Simulation summary

## O vacancy with added H near the interface of SiO2 on the polar faces of 4H-SiC (model 3), 0.8 Å into the amorphous SiO2 from interface 1, the Si face, (0001), of 4H-SiC against SiO2
TASK results
remark: one site in one model; one charge is only metastable; the passivant doesn't stay bonded at the defect; the same calculation in HSE06 missed its lab check
transition level above valence band of 4H-SiC (+3/+2): -0.96 eV
transition level above valence band of 4H-SiC (+3/+1): -1.40 eV
transition level above valence band of 4H-SiC (+2/+1): -1.84 eV

## a-InZnO (In:Zn = 1:2), Zn atom (neighbours O at 1.93, 1.97, 2.02 and 2.09 Å; nearest metal Zn at 2.65 Å), defect-free, quenched sample 3
HSE06 ΔSCF on r2SCAN geometries results
remark: not checked against measurements; a learned potential made the glass
core-level Zn 2p binding-energy shift (relative to its element's mean in the defect-free film): 0.16 eV